Calculated properties

ordered Cd<sub>0.5</sub>Hg<sub>0.5</sub>S [No. 156], with the lattice vectors of CdHgSe<sub>2</sub> by PBEsol => isotropic shear modulus μ (Hill approximation) 18.16 GPa, VRH Young's modulus 45.56 GPa, elastic stiffness c11 58.25 GPa, elastic stiffness c12 21.41 GPa, elastic stiffness c13 13.88 GPa, elastic stiffness c33 63.13 GPa
HfCrN<sub>2</sub> [No. 123] by SevenNet-l3i5 (machine-learned potential) => isotropic shear modulus μ (Hill approximation) 74.00 GPa, VRH Young's modulus 201.4 GPa, elastic stiffness c11 331.1 GPa, elastic stiffness c12 193.6 GPa, elastic stiffness c13 170.1 GPa, elastic stiffness c33 446.5 GPa
ScSb<sub>3</sub>Se<sub>3</sub>Te<sub>3</sub> [No. 160] by SevenNet-0+D3(BJ) (machine-learned potential) => isotropic shear modulus μ (Hill approximation) 11.24 GPa, VRH Young's modulus 30.91 GPa, elastic stiffness c11 59.80 GPa, elastic stiffness c12 31.25 GPa, elastic stiffness c13 31.61 GPa, elastic stiffness c33 62.59 GPa
PdNi6In5 [Imm2] by SevenNet-l3i5 (machine-learned potential) => isotropic shear modulus μ (Hill approximation) 36.91 GPa, VRH Young's modulus 99.93 GPa
Mg2BePAs [P3m1] by PET-OMAD-S (machine-learned potential) => isotropic shear modulus μ (Hill approximation) 29.37 GPa, VRH Young's modulus 76.77 GPa, elastic stiffness c11 122.2 GPa, elastic stiffness c12 38.70 GPa, elastic stiffness c13 52.25 GPa, elastic stiffness c33 75.98 GPa
Pb<sub>3</sub>ZnTe<sub>4</sub> [No. 166] by GFN1-xTB (tight binding) => isotropic shear modulus μ (Hill approximation) 21.69 GPa, VRH Young's modulus 59.53 GPa, elastic stiffness c11 97.99 GPa, elastic stiffness c12 61.67 GPa, elastic stiffness c13 69.33 GPa, elastic stiffness c33 107.9 GPa
ordered Mg<sub>0.5</sub>Zn<sub>0.5</sub>HfO<sub>3</sub> [No. 146] by MACE-MPA-0+D3(BJ) (machine-learned potential) => isotropic shear modulus μ (Hill approximation) 58.85 GPa, VRH Young's modulus 156.8 GPa, elastic stiffness c11 281.6 GPa, elastic stiffness c12 139.6 GPa, elastic stiffness c13 91.51 GPa, elastic stiffness c33 215.7 GPa
Te<sub>2</sub>MoO<sub>9</sub> [No. 65] by SevenNet-0 (machine-learned potential) => isotropic shear modulus μ (Hill approximation) 90.40 GPa, VRH Young's modulus 221.3 GPa